First-principles data

The initial uptake of BCl3 with no inhibitor on Si0.5Ge0.5(100)-(2×1), with one Cl on each dimer atom versus amorphous SiO2 with 4.1 OH per nm² (precursor supplied at 10 Pa) was studied in transition-state theory on optB88-vdW//r2SCAN+rVV10 (no better than guessing on published processes) (remark: r2SCAN+rVV10 missed its lab check on sticking probabilities; first steps on ideal surfaces, not a film's selectivity; one patch of a glass that a learned potential made; the limits are for a further step that takes 1 s or no time; the slab has a lower form; this approach missed its lab check on selectivity), where its lower bound on the uptake rate ratio of chlorine-terminated SiGe to SiO$_{2}$ at 400 °C (in orders of magnitude) equals -22.4, its lower bound on the uptake rate ratio of chlorine-terminated SiGe to SiO$_{2}$ at 500 °C (in orders of magnitude) equals -21.2, its lower bound on the uptake rate ratio of chlorine-terminated SiGe to SiO$_{2}$ at 600 °C (in orders of magnitude) equals -20.3, its upper limit of log10(uptake rate on Cl-terminated SiGe / uptake rate on SiO$_{2}$) at 400 °C equals -13.8, its upper limit of log10(uptake rate on Cl-terminated SiGe / uptake rate on SiO$_{2}$) at 500 °C equals -12.0 and its upper limit of log10(uptake rate on Cl-terminated SiGe / uptake rate on SiO$_{2}$) at 600 °C equals -10.5.